the WRuOs(111) surface [Cmcm, orthorhombic] was studied in DFT (r2SCAN), where its surface energy equals 3.21 J/m². Within DFT (r2SCAN), the Pd₈Pt₂Ga(111) surface [C2/m, monoclinic] is found to have a surface energy of 1.72 J/m². the AgZn₃(221) surface [Pm3̄m, cubic] was studied in DFT (r2SCAN), where its surface energy equals 0.80 J/m². the BaLa₂Hf(BO₃)₄(100) surface [P1̄, triclinic] was studied in DFT (r2SCAN), where its surface energy equals 0.70 J/m². the Ag₃SbSe₂S₂(110) surface [Pmn2₁, orthorhombic] was studied in r2SCAN+rVV10, where its surface energy equals 0.34 J/m². the barium zinc fluoride(100) surface [P2₁/c, monoclinic] was studied in DFT (r2SCAN), where its surface energy equals 0.36 J/m². Within r2SCAN+rVV10, the (112) surface of NaBr2Cl [Pnma] is found to have a surface energy of 0.18 J/m². Within DFT (r2SCAN), the YTh₄N₅(101̄4) surface [R3̄m, rhombohedral] is found to have a surface energy of 1.45 J/m². the L12 Pd₃Sn(211) surface was studied in DFT (r2SCAN), where its surface energy equals 1.46 J/m². the Fe₂Al₃Si(331) surface [Fd3̄m, cubic] was studied in DFT (r2SCAN), where its surface energy equals 1.66 J/m². Within r2SCAN+rVV10, the Sc₂BeSi₃(202̄1) surface [P6/mmm, hexagonal] is found to have a surface energy of 1.34 J/m². the W₂ReC₃(101̄0) surface [P6̄m2, hexagonal] was studied in DFT (r2SCAN), where its surface energy equals 3.53 J/m². Within r2SCAN+rVV10, the (102) surface of AgZn2InTe4 [I-42m] is found to have a surface energy of 0.42 J/m². Within r2SCAN+D3, the Sr₂TiTaO₆(121) surface [I4/m, tetragonal] is found to have a surface energy of 1.75 J/m². The (001) surface of SrIr2O4 [Pnma] was studied in DFT (r2SCAN), where its surface energy equals 1.66 J/m². Within r2SCAN+rVV10, the Ba₁₆CuZn₃Ga₄N₁₆(021) surface [Pmmm, orthorhombic] is found to have a surface energy of 0.77 J/m². Within r2SCAN+rVV10, the (11-20) surface of Hf2Te3 [R-3] is found to have a surface energy of 0.78 J/m². the Heusler Ru₂TiAl(210) surface was studied in DFT (r2SCAN), where its surface energy equals 2.68 J/m². The (11-20) surface of KLiBa2Ir2O9 [P63/mmc] was studied in DFT (r2SCAN), where its surface energy equals 0.64 J/m². the Zr₈Re(010) surface [C2/m, monoclinic] was studied in DFT (r2SCAN), where its surface energy equals 1.75 J/m². the beta-manganese selenide(211) surface was studied in DFT (r2SCAN), where its surface energy equals 0.69 J/m². The (110) surface of HfSnO4 [P2/c] was studied in DFT (r2SCAN), where its surface energy equals 1.49 J/m². the cubic YSn₃(221) surface was studied in DFT (r2SCAN), where its surface energy equals 0.50 J/m². the YAlS₃(110) surface [Pnma, orthorhombic] was studied in r2SCAN+rVV10, where its surface energy equals 0.94 J/m². Within DFT (r2SCAN), the MoB₂O₆(001) surface [C2, monoclinic] (remark: may be polar) is found to have a surface energy of 0.21 J/m². Within DFT (r2SCAN), the NaYMgTeSe₂(0001) surface [R3m, rhombohedral] (remark: may be polar) is found to have a surface energy of 0.92 J/m². The (101) surface of NaBaBr3 [Pnma] was studied in DFT (r2SCAN), where its surface energy equals 0.25 J/m². Within r2SCAN+rVV10, the (111) surface of LiBeP [F-43m] (remark: may be polar) is found to have a surface energy of 0.85 J/m². Within r2SCAN+rVV10, the (201) surface of IrTe2 [Pa-3] is found to have a surface energy of 0.74 J/m². Within DFT (r2SCAN), the AcAlO₃(211) surface [Pm3̄m, cubic] is found to have a surface energy of 1.55 J/m². Within DFT (r2SCAN), the Li₂BaW₂O₈(001) surface [P2₁/c, monoclinic] is found to have a surface energy of 0.40 J/m². the Ni₃PdSi₄(001) surface [Pm, monoclinic] (spin polarisation off) was studied in DFT (r2SCAN), where its surface energy equals 1.71 J/m².